DFT results

| Formula | Space group | System | Functional | Result |
|---|---|---|---|---|
| Y₂H₂BrI₃ | P3m1, trigonal | P3m1 site ordering, fraction of unlike pairs = 20% | CAM-B3LYP | calculated E_gap 6.88 eV |
| La2Mo2C3 | C2/m | - | DFT-PBEsol | ΔEf -0.23 eV per atom |
| Ni₄Rh | I4/mmm, tetragonal | ε_biax = -1% in the (001) plane | DFT-PBEsol | total magnetic moment per atom 0.65 μB/atom |
| TaMoN | P4/nmm | - | RPA@r2SCAN | ΔEf -0.83 eV per atom |